crystal, symmetry, case, theory, E_form [eV]
TaSnS₂, P6₃/mmc, "Cᵢ⁰ defect, 32-site supercell, all Δμ = 0 relative to the elemental phases", MACE-MPA-0 (machine-learned potential), 2.49